InAlO3 in Cc, +3% uniaxial strain along [010] / PBE+D3 / electron effective mass: 0.38 m_e
GaAl3N4 in P-43m / DFT-PBEsol / electron effective mass: 0.44 m_e
MoTiNiAl6 in P2, external pressure of 7.5 GPa / CHGNet 0.3.0 (machine-learned potential) / volume: 14 Å³/atom
ordered Mg0.25Cd0.25Zn0.5O in Ima2 / SevenNet-0 (machine-learned potential) / bulk modulus: 107 GPa